{"compound": "NbIr3", "system": "(111)-oriented film, about 9 Å thick, with Co for the outermost Ir", "method": "GGA-PBE", "remark": "doubtful", "dNN between a substituted site and the rest of the film [Å]": 2.526}
{"compound": "ordered W0.5Mo0.5", "system": "(001)-oriented film, about 13 Å thick ({110} on the underlying cubic axes), with Nb for the outermost Mo", "method": "GGA-PBEsol", "remark": "doubtful: the result may have an error that comes from the set-up or the analysis", "dNN between a substituted site and the rest of the film [Å]": 2.726}